Simulation summary

Si(110)–Pb interface by r2SCAN => interface energy 0.835 J/m²
Cu2SiSe3(010) covered by Au(111) by r2SCAN+rVV10 with HSE06 band edges (remark: this method failed a lab check: a barrier's change between two metals on one substrate) => electron barrier 0.744 eV, hole barrier 0.669 eV
junction between β-In0.25Al0.75GaO3 and β-Ga2O3 on β-Al0.75Ga1.25O3(001) by a dielectric-dependent hybrid+SOC (remark: this method failed a lab check: barrier for holes) => hole barrier from the first layer into the second 0.0102 eV
Ba2SnO4(001) covered by IrSi(101) by r2SCAN+rVV10 with HSE06 band edges (remark: this method failed a lab check: a barrier's change between two metals on one substrate) => electron barrier 0.573 eV, hole barrier 3.85 eV